Compound & Case & Functional & Remark & Result \\
\hline
BH$_2$F* → BH$_2$* + F* on Rh(111) & - & RPBE//rev-vdW-DF2 & the path may rise further; only an estimate, as no saddle converged & activation barrier from the adsorbed reactant 0.01 eV; energy of the transition state relative to the gas-phase reactant 0.04 eV \\
C$_2$H$_5$(a) → CH$_3$(a) + CH$_2$(a) on the iridium (211) surface & - & optB88-vdW//rev-vdW-DF2 & the same calculation in rev-vdW-DF2 missed its lab check & activation barrier from the adsorbed reactant 1.04 eV \\
CH$_3$C(CH)CH$_2$* → CH$_3$C(CH)CH* + H* on Mo(110) & - & r2SCAN+rVV10//rev-vdW-DF2 & the same calculation in rev-vdW-DF2 missed its lab check & activation barrier from the adsorbed reactant 0.42 eV \\
CH$_3$CO* → CH$_2$CO* + H* on Ru(0001) & - & optB88-vdW//rev-vdW-DF2 & the same calculation in rev-vdW-DF2 missed its lab check & activation barrier from the adsorbed reactant 0.56 eV \\
reaction Ru(tmm)(CO)* → Ru(CO)* + tmm* on Ru/Si-terminated CsCl-type RuSi(110) & tmm: trimethylenemethane & RPBE//rev-vdW-DF2 & the barrier may be too low, as DFT didn't follow the whole path; DFT didn't follow the whole path & activation barrier from the adsorbed reactant 1.95 eV \\
the reaction AlHCl* → AlCl* + H* on Al/Ni-terminated NiAl(110) & - & RPBE//rev-vdW-DF2 & - & activation barrier from the adsorbed reactant 0.07 eV \\
splitting of adsorbed cyclo[CH(SiH)CHCHCHCH] into adsorbed Cp and adsorbed SiH on the Si-terminated (10-12) facet of TaSi$_2$ & - & optB88-vdW//rev-vdW-DF2 & the same calculation in rev-vdW-DF2 missed its lab check & activation barrier from the adsorbed reactant 0.62 eV \\
the reaction CH3NH* → CH2NH* + H* on Si-terminated ZrSi2(021) (axes c < a < b) & - & RPBE//rev-vdW-DF2 & - & activation barrier from the adsorbed reactant 1.59 eV \\
conversion of Ta(CH$_3$O)$_2$(NH)* to Ta(CH$_3$OH)(CH$_3$O)N* on N-terminated ε-TaN(10-11) & - & r2SCAN+rVV10//rev-vdW-DF2 & the same calculation in rev-vdW-DF2 missed its lab check & activation barrier from the adsorbed reactant 1.97 eV \\
CH$_3$CH$_2$OH* → CH$_2$CH$_2$OH* + H* on W(110) & - & RPBE//rev-vdW-DF2 & - & activation barrier from the adsorbed reactant 0.91 eV; energy of the transition state relative to the gas-phase reactant 0.64 eV \\
H elimination from adsorbed cyclo[CH$_2$CH$_2$CH$_2$CH$_2$CH] to adsorbed cyclo[CH$_2$CH$_2$CH$_2$CHCH] plus adsorbed H on the Si-terminated NiSi$_2$(111) surface & - & r2SCAN+rVV10//rev-vdW-DF2 & the same calculation in rev-vdW-DF2 missed its lab check & activation barrier from the adsorbed reactant 1.64 eV \\
TiNF$_3$_ad → TiF$_3$_ad + N_ad on TiN(100) (mixed N and Ti termination) & - & rev-vdW-DF2 & this method missed its lab check; the saddle has no imaginary mode on a rigid slab; the top lies below the separated reactants or products & activation barrier from the adsorbed reactant 2.53 eV \\
the reaction Al(CH2CHCH2)(N(CH3)2)2* → Al(CH2CHCH2)(N(CH3)2)* + N(CH3)2* on Al/Rh-terminated RhAl(110) & - & r2SCAN+rVV10//rev-vdW-DF2 & the same calculation in rev-vdW-DF2 missed its lab check & activation barrier from the adsorbed reactant 0.91 eV; energy of the transition state relative to the gas-phase reactant -2.58 eV \\
Mo(PF$_3$)$_4$* → Mo(PF$_3$)$_3$* + PF$_3$* on Si-terminated Mo$_3$Si(110) & - & RPBE//rev-vdW-DF2 & - & activation barrier from the adsorbed reactant 0.76 eV \\
reaction SiN(CH3)2* → N(CH3)2* + Si* on Si/Ti-terminated C54-TiSi2(131) (axes a < b < c) & - & optB88-vdW//rev-vdW-DF2 & the same calculation in rev-vdW-DF2 missed its lab check & activation barrier from the adsorbed reactant 0.31 eV \\
elementary step TaHBr$_4$* + * → TaBr$_4$* + H* on Al$_3$Ta(110) with Al termination & - & RPBE//rev-vdW-DF2 & - & activation barrier from the adsorbed reactant 0.61 eV \\
SiI$_3$CH$_3$* → CH$_3$* + SiI$_3$* on Si-terminated tetragonal WSi$_2$(112) & - & r2SCAN+rVV10//rev-vdW-DF2 & the same calculation in rev-vdW-DF2 missed its lab check; only an estimate, as no saddle converged & activation barrier from the adsorbed reactant 1.50 eV; energy of the transition state relative to the gas-phase reactant 0.71 eV \\
SiH$_2$Cl$_2$(ad) → SiH$_2$Cl(ad) + Cl(ad) on Ni/Si-terminated NiSi(111) precovered with 2.6 × 10¹⁴ Si atoms/cm² & supercell area of 1.16 nm² & r2SCAN+rVV10//rev-vdW-DF2 & the same calculation in rev-vdW-DF2 missed its lab check on clean surfaces' barriers & activation barrier from the adsorbed reactant 0.96 eV; reverse activation barrier from the separately adsorbed products 1.79 eV; energy of the transition state relative to the gas-phase reactant 0.56 eV \\
reaction Cu(acac)2* → Cu(acac)* + acac* on Al-terminated θ-CuAl2(001) precovered with 5.5 C2H5 per nm² & 1.83 nm² cell, acac: acetylacetonate & rev-vdW-DF2 & this method missed its lab check on clean surfaces' barriers; the surface itself rearranges; it may split as it lands; the layer rearranges into a higher form than its reference, and a lower one may exist; getting through the layer probably has a higher barrier & activation barrier from the adsorbed reactant 0.03 eV \\
reaction Zn(dmap)* → Zn* + dmap* on Cu(111) & dmap: 1-dimethylamino-2-propoxide & rev-vdW-DF2 & this method missed its lab check & activation barrier from the adsorbed reactant 0.73 eV \\
reaction N2* → 2 N* on Si-terminated CoSi2(111) precovered with 16.1 Si per nm² & supercell area of 1.12 nm² & rev-vdW-DF2 & this method missed its lab check on clean surfaces' barriers; the surface itself rearranges & activation barrier from the adsorbed reactant 1.58 eV; energy of the transition state relative to the gas-phase reactant 1.50 eV; energy of the transition state less that on the clean surface, both relative to the gas -0.55 eV \\